Simulation summary

DFT-r2SCAN gives Ca4N2ClF (R-3m) a magnitude of CQ(Cl) of 6.46 MHz, a highest NQR transition frequency for Cl of 3.23 MHz, an electric field gradient Vzz at F of -1.56 ×10²¹ V/m² and an EFG asymmetry (F) of 0.00.

DFT-r2SCAN predicts that Mg2NiSc (Cmcm) has a magnitude of CQ(Mg) of 5.17 MHz, a highest NQR transition frequency for Mg of 1.55 MHz, an electric field gradient Vzz at Ni of -4.24 ×10²¹ V/m², an EFG asymmetry (Ni) of 0.02, a magnitude of CQ(Ni) of 16.6 MHz and a highest NQR transition frequency for Ni of 8.30 MHz.

DFT-r2SCAN predicts that Al2CoTa6 (P-62m) has a magnitude of CQ(Al) of 7.63 MHz and a highest NQR transition frequency for Al of 2.29 MHz.

DFT-r2SCAN gives MgO3S (P21/c) a magnitude of CQ(S) of 36.5 MHz and a highest NQR transition frequency for S of 18.3 MHz.

r²SCAN+U predicts that As2CoMgO7 (P21/c) has a magnitude of CQ(Co) of 85.6 MHz and a highest NQR transition frequency for Co of 17.5 MHz.

DFT-r2SCAN gives Al2BaMg9 (I41/amd) a magnitude of CQ(Al) of 3.72 MHz and a highest NQR transition frequency for Al of 1.06 MHz.

DFT-r2SCAN predicts that Au4CaGe (Pmma) has a magnitude of CQ(Ge) of 46.2 MHz and a highest NQR transition frequency for Ge of 7.69 MHz.

DFT-r2SCAN predicts that F6K2Re (P-3m1) has a magnitude of CQ(Re) of 382 MHz, a highest NQR transition frequency for Re of 115 MHz, an electric field gradient Vzz at F of 10.5 ×10²¹ V/m² and an EFG asymmetry (F) of 0.09.

r²SCAN+rVV10 gives TaV3Se8 (R-3m) a magnitude of CQ(V) of 3.31 MHz and a highest NQR transition frequency for V of 0.696 MHz.

DFT-r2SCAN gives FeHfSc2 (Cmcm) a magnitude of CQ(Hf) of 1365 MHz, a highest NQR transition frequency for Hf of 279 MHz, an electric field gradient Vzz at Fe of 1.17 ×10²¹ V/m² and an EFG asymmetry (Fe) of 0.10.

r²SCAN+rVV10 predicts that K2MnP2S6 (P21/c) has a magnitude of CQ(Mn) of 15.8 MHz, a highest NQR transition frequency for Mn of 4.70 MHz, an electric field gradient Vzz at P of -1.13 ×10²¹ V/m² and an EFG asymmetry (P) of 0.26.

DFT-r2SCAN predicts that Co2HfMg (P4/mmm) has a magnitude of CQ(Hf) of 759 MHz, a highest NQR transition frequency for Hf of 152 MHz, an electric field gradient Vzz at Co of -2.13 ×10²¹ V/m², an EFG asymmetry (Co) of 0.04, a magnitude of CQ(Co) of 21.6 MHz and a highest NQR transition frequency for Co of 4.64 MHz.

DFT-r2SCAN gives BaGe2Ni2 (C2/m) a magnitude of CQ(Ni) of 11.7 MHz, a highest NQR transition frequency for Ni of 5.94 MHz, an electric field gradient Vzz at Ge of 10.0 ×10²¹ V/m², an EFG asymmetry (Ge) of 0.44, a magnitude of CQ(Ge) of 47.6 MHz and a highest NQR transition frequency for Ge of 7.81 MHz.

r²SCAN+rVV10 predicts that Na2LiAsBr6 (R3) has a magnitude of CQ(As) of 2.11 MHz and a highest NQR transition frequency for As of 1.06 MHz.

r²SCAN+U+rVV10 gives CdCl2-type I2Ni a magnitude of CQ(I) of 131 MHz and a highest NQR transition frequency for I of 39.3 MHz.

r²SCAN+rVV10 predicts that C15H11BF2N2 (C2/c) has a magnitude of CQ(N) of 1.85 MHz, a highest NQR transition frequency for N of 1.53 MHz, an electric field gradient Vzz at F of 14.8 ×10²¹ V/m² and an EFG asymmetry (F) of 0.05.